DFT results

CuIn₂SbSe₂ (I4̄m2) / HISS / average volume per atom 27.6 A^3/atom